Calculated properties

r2SCAN+D3(BJ)-ATM predicts that monoclinic NbSe2Br2 (space group #12) (remark: doubtful) has a me* of 0.57 m_e.

PW91 gives a sheet of GaTe a me* of 0.28 m_e.